## FeSi-type RuSi (P213), interstitial Mo
DD-RSH-CAM results
remark: a lower state may be missing; a further charge may be stable; a charge may not be stable; this method missed its lab check
highest stable charge: 3 e

## wurtzite CdS (P6₃mc), Ru(Cd)
HSE results
highest stable charge: 2 e
lowest stable charge: 0.00 e

## Pb2ZrTiO6 (R3m), As on O's site, on the 9b site with 1 Zr + 1 Ti + 1 Pb neighbours at a mean 2.19 Å
r2SCAN with HSE06 band edges results
remark: a further charge may be stable; this method missed its lab check
highest stable charge: 5 e
lowest stable charge: -1 e

## cubic Y2O3 (Ia-3), interstitial Si
HSE results
remark: a lower state may be missing; a further charge may be stable; this method missed its lab check
highest stable charge: 4 e
lowest stable charge: -2 e